First-principles data

We ran DFT-r2SCAN on rhombohedral Ba2N (dibarium nitride) [R-3m, No. 166] (under biaxial strain of +2.4% in the (0001) plane) and found that its perpendicular strain ε_⊥ along the (0001) normal is -0.595 %.
We ran DFT-PBEsol on GaAl2N3 [P3m1] (-1% biaxial strain in the (0001) plane) and found that its perpendicular strain ε_⊥ along the (0001) normal is 0.418 %.
We ran DFT-PBEsol on trigonal InGaN2 [P3m1, No. 156] (under biaxial strain of +1.2% in the (0001) plane) and found that its perpendicular strain ε_⊥ along the (0001) normal is -0.735 %.
We ran DFT-PBEsol on alpha-zirconium [P6_3/mmc, No. 194] (under biaxial strain of +1% in the (0001) plane) and found that its perpendicular strain ε_⊥ along the (0001) normal is -0.865 %.
We ran DFT-r2SCAN on GaBAs2 [R3m] (+0.8% biaxial strain in the (0001) plane) and found that its perpendicular strain ε_⊥ along the (0001) normal is -0.261 %.
When α-quartz SiO2 [P3121] (+2% biaxial strain in the (0001) plane) is calculated with DFT-PBEsol (remark: doubtful), the perpendicular strain ε_⊥ along the (0001) normal is -0.255 %.
We ran DFT-PBEsol on trigonal GaAl2P2As [P3m1, No. 156] (under biaxial strain of +1% in the (0001) plane) and found that its perpendicular strain ε_⊥ along the (0001) normal is -0.511 %.
When rhombohedral GaAlN2 [R3m, No. 160] (under biaxial strain of +1.6% in the (0001) plane) is calculated with DFT-PBEsol, the perpendicular strain ε_⊥ along the (0001) normal is -0.648 %.